harmonic transition-state theory on RPBE//rev-vdW-DF2 run on reaction Al(dmap)Cl2* → Al(dmap)Cl* + Cl* on Al-terminated NiAl(100), dmap: 1-dimethylamino-2-propoxide finished: log10 of the forward rate constant in s⁻¹ at 200 °C = 12.0, log10 of the forward rate constant in s⁻¹ at 300 °C = 12.1, log10 of the forward rate constant in s⁻¹ at 400 °C = 12.2, common logarithm of the rate constant of the back reaction in s⁻¹ per site, at 300 °C and unit coverages = 9.3, log10 of the reactive sticking coefficient at 300 °C = 0.0
r2SCAN+rVV10 run on TiN/o-Hf0.5Zr0.5O2/TiN stack in short circuit ((001)-oriented Pca2_1 film, Ti-terminated (111) electrodes), 8 cation planes thick, ordered alloy, rock-salt TiN strained to fit the film, abrupt single-domain model, polarization counted from cubic fluorite, with Ta in place of all the outermost cations and 1/2 O added for each outermost cation at its top interface, polarized toward the top interface (remark: the same calculation in HSE06 missed its lab check) finished: Φn (P pointing away from the interface) = 0.93 eV, n-type Schottky barrier with polarisation pointing towards the interface = 1.17 eV, EF − EV at the interface that the polarisation points away from = 3.68 eV, hole Schottky barrier height with polarization pointing toward the interface = 3.44 eV
CCSD(T)//ωB97X-D3(BJ) run on vapor-phase protolysis Si(CH3)2(N(CH3)2)(NH2) + NH3 → Si(CH3)(N(CH3)2)(NH2)2 + CH4 (remark: the same calculation in ωB97M-V missed its lab check on activation energies) finished: ΔH‡ (298 K, singlet path, vs. separated reactants) = 198.5 kJ mol⁻¹
r2SCAN on HSE06 geometries run on m-ZrO2, Se substitutional on O, charge -1, spin 1/2, on the O site with 3 Zr at a mean 2.09 Å, about C1 symmetry, nucleus: Zr with 7 O at 2.06 to 2.29 Å, 3.13 Å from the atom with the most spin (remark: not checked against measurements) finished: ⁹¹Zr quadrupole coupling constant CQ = -7.40 MHz
HSE run on Fe_Ga defect near the interface between amorphous Al2O3 and the amorphous InGaZnO4 beneath it, 0.4 Å into the amorphous InGaZnO4 from interface 2, at a site bonded to 5 O (remark: one site in one model) finished: total spin magnetisation in charge state +1 = 4 Bohr magnetons, d_min of the Fe atom (bond to O, q = +1) = 1.742 Å, Q(Fe) from IAO analysis, charge state +1 = 1.77 e, largest Hirshfeld atomic magnetic moment, on Fe, in charge state +1 = 3.47 Bohr magnetons
GGA-PBEsol run on hydroxylated hexagonal La2O3(0001), with 10.0 OH per nm², band of the O-H stretch of OH bonded to three La (one mode per cell) at the reacting site after the step O-H* + O-HfCl3* → (O)2HfCl2* + HCl (earlier: HfCl4 binds at O-H and loses Cl as HCl), 1.2 nm² cell (remark: one of several forms of this termination; the product may have lower forms) finished: average interatomic distance in the bonds that stretch = 0.972 Å
r2SCAN+rVV10 run on Ca-substituted wurtzite ZnO (25% cation-site substitution), (0001) film at +2% biaxial strain, one quasi-random Zn36Ca12O48 cell (remark: not checked against measurements) finished: ε⊥^S (static, E ⊥ c) = 8.73, εzz (static, z ∥ c) at constant strain = 11.09
r²SCAN run on VC (Fm-3m), in tension along [100], other stresses relaxed (remark: past the first instability in r2SCAN) finished: true tensile stress σ at ε = 5% = 23.1 GPa, true tensile stress σ at ε = 7.5% = 30.2 GPa, true tensile stress σ at ε = 10% = 35.0 GPa, true tensile stress σ at ε = 12.5% = 37.9 GPa, true tensile stress σ at ε = 15% = 39.3 GPa, true tensile stress σ at ε = 17.5% = 39.6 GPa
r2SCAN+rVV10 run on ZrSiO4 with an amorphous structure, reaction Zr-O + NH3 → Zr-NH2 + H-O of one molecule with one Zr-O bond, at one 1.98 Å bond picked for a low transition state, with the attacked Zr bonded to 6 O, and the leaving O to 2 Zr at an angle of 103° to the bond (remark: this method missed its lab check on reaction energies; a learned potential made the glass; other bonds change too; the search is unsure in glasses with a metal; the attacked bond doesn't fully break) finished: change in Gibbs free energy on reaction at 1 bar per gaseous species and 25 °C = 0.03 eV, change in Gibbs free energy on reaction at 1 bar per gaseous species and 400 °C = 0.59 eV, change in Gibbs free energy on reaction at 1 bar per gaseous species and 900 °C = 1.27 eV
harmonic transition-state theory on optB88-vdW//rev-vdW-DF2 run on Si3H8(a) → SiH3SiH2(a) + SiH3(a) on Si-terminated TaSi2(10-12) with 7.9 adsorbed CH3O per nm², 1.53 nm² cell (remark: the same calculation in rev-vdW-DF2 missed its lab check on clean surfaces' barriers; the layer has a lower arrangement that the search missed; the surface itself rearranges; counts from the reactant's rearranged layer; the top may be too high, as its layer is in a higher form than the reactant's; the search may have missed a lower arrangement of the layer; may include a further rebuilding of the surface; getting through the layer probably has a higher barrier; only an estimate, as no saddle converged) finished: log10 of the reactive sticking coefficient at 300 °C, neglecting site blocking by the layer = -17.8
binary-encounter-Bethe (BEB) theory on G0W0 levels//ωB97X-D3(BJ) run on gaseous CdI, name: cadmium monoiodide (remark: not checked against measurements) finished: total electron-impact ionization cross section at 70 eV = 10.7 Å², total electron-impact ionization cross section at 100 eV = 9.94 Å², total electron-impact ionization cross section at 200 eV = 7.61 Å², total electron-impact ionization cross section at 500 eV = 4.45 Å², total electron-impact ionization cross section at 1000 eV = 2.71 Å²
TASK on r2SCAN geometries run on Ge-doped InAlP2 (P-4m2, 3.12% of In sites substituted, 3.4×10²⁰ cm⁻³), ordered alloy, periodic array of neutral dopants, at the undoped r2SCAN lattice, no spin-orbit coupling (remark: not checked against measurements) finished: conduction band velocity renormalization v/v_undoped at the nominal Fermi level for one electron per dopant (corrected for Brillouin-zone folding) = 0.89, spectral weight of the unfolded conduction band at the hypothetical EF for n = N_dopant = 100 %, projection of the conduction band onto Ge atoms at the Fermi energy for one electron per dopant atom = 4.2 %, host CB weight on the substitution site before doping (at EF for one electron per dopant) = 1.3 %
r²SCAN run on B on Ru's site in amorphous Ru70Ta30, mean over sites (remark: not checked against measurements; a learned potential made the glass) finished: substitution energy with bulk B and bulk Ru as reference states = -0.01 eV
r²SCAN run on amorphous In-Ga-Zn oxide (In:Ga:Zn = 3:1:1), O atom (bonded to 3 In and 1 Zn; 2.58 Å from the defect) at an O vacancy (charge +2; the missing O was bonded to 2 In, 1 Ga and 1 Zn; nearest metals Zn at 2.3 Å, In at 2.5 Å, In at 2.7 Å, Ga at 2.9 Å and In at 3.1 Å) (remark: such values missed their lab check; a learned potential made the glass) finished: C_Q (e²qQ/h) of ¹⁷O = 3.54 MHz, quadrupole asymmetry parameter η = 0.19
r2SCAN+rVV10//rev-vdW-DF2 run on surface step SiI(ads) → I(ads) + Si(ads) on Mo5Si3(110) with Si termination (remark: the same calculation in rev-vdW-DF2 missed its lab check; an earlier saddle may be higher) finished: activation energy (Ea) relative to the adsorbed reactant state = 0.17 eV
r²SCAN run on amorphous mixed oxide of indium, gallium and zinc in the atomic proportions 1:2:1, O atom (bonded to 1 In and 2 Ga; 3.95 Å from the defect) at an O vacancy with two H 2.2 and 4.7 Å away (charge +2; as one H on metal and a hydroxyl; the missing O was bonded to 2 In, 1 Ga and 1 Zn; the metals nearest to the vacant site are Zn at 2.0 Å, Ga at 2.1 Å, In at 2.5 Å, In at 2.9 Å and Ga at 3.2 Å) (remark: such values missed their lab check; a learned potential made the glass) finished: C_Q (e²qQ/h) of ¹⁷O = 4.84 MHz, quadrupole asymmetry parameter η = 0.40